First-principles data

r2SCAN, quasi-harmonic to first order run on Zr2Rh6B (Fm-3m) finished: mean linear thermal expansion coefficient at 300 K from r2SCAN = 7.6 ppm/°C, linear thermal expansivity α averaged from 300 K to 1000 K using the r2SCAN meta-GGA = 8.2 ppm/°C, r2SCAN-calculated mean Grüneisen constant at 300 K = 2.01, constant-volume thermal pressure coefficient at 300 K from the r2SCAN functional = 5.30 MPa/K
r2SCAN, with independent particles run on Ca2MgAl3Si3P (Pm) finished: k_film(365 nm) = 2.76, film RI at 365 nm = 3.70
r2SCANh run on Bi2Ti2O7 (Cc) finished: calculated smallest direct band-gap energy Eg,dir = 3.67 eV, calculated SOC-corrected band gap = 3.49 eV, calculated density = 7.33 g cm⁻³, decomposition energy ΔEd (compound minus competing phases) = 20 meV/atom; vs experiment: Bi2Ti2O7 (Fd-3m): band gap = 3.0 eV; Bi2Ti2O7 (pyrochlore, Fd-3m): band gap = 2.8 eV (approximate)
r2SCAN+rVV10 run on SbO2 (Fd-3m) finished: calculated density = 4.92 g cm⁻³, decomposition energy ΔEd (compound minus competing phases) = 611 meV/atom, E_coh = 3.79 eV atom⁻¹, density of states at the Fermi energy = 0.23 per eV per atom; vs experiment: SbO2 (cervantite, Pna21): density = 6.5 g/cm³ (typical value for natural mineral); SbO2 (phase not stated): cohesive energy = 4.1853 eV per atom (0 K)